DFT results

* AlF₃, recoiling Al atom, α-AlF3 structure, bonded to 6 F, 176-atom cell at 0 K, kicked about 3° off [11-20], 38° from pointing at a bonded neighbour, on a line that passes 0.2 Å from the Al atom 4.8 Å ahead, one trajectory after a recoil of 61.6 eV: r²SCAN molecular dynamics excess potential energy over the defect-free crystal at t = 406.91 fs 20.00 eV, excess potential energy over the defect-free crystal at t = 607.14 fs 15.94 eV
* MoS₂, recoiling S atom, 2H polytype, bonded to 3 Mo, 150-atom cell at 0 K, at r2SCAN+rVV10's lattice, kicked about 3° off the line of one of its bonds, away from that neighbour, 98° from pointing at a bonded neighbour, 133° from the c axis, on a line that passes 0.2 Å from the S atom 4.8 Å ahead, one trajectory after a recoil of 9.09 eV: PBEsol on r²SCAN geometries (remark: not checked against measurements) excess potential energy ΔE_pot over the pristine lattice at the trajectory's highest-energy snapshot 7.71 eV